At the HISS level, titanium-site cobalt (Co_Ti) in tetragonal strontium titanate (I4/mcm) (net spin 1 μB at charge 0 and 2 μB at charge -1, in a metastable form at charge -1) (remark: the spin is unsure; a lower electronic state was found; depends on the cell's size; may include a distortion of the host itself; this method missed its lab check) shows an acceptor level (0/−) above Ev of 1.24 eV and an acceptor level (0/−) below Ec of 2.82 eV.
At the DFT (r2SCAN) level, a vacant Al site close to the coherent, pseudomorphic Al0.25Ga0.75N/GaN(0001) interface (4.2 Å into the Al0.25Ga0.75N from interface 1, the Ga face, (0001), of GaN against Al0.25Ga0.75N, at a site bonded to 4 N) (remark: one site in one model; a metastable level in HSE06; the defect moves or rebonds away from this site; the same calculation in HSE06 missed its lab check) shows an ε(+3/0) − E_VBM, GaN of 0.16 eV.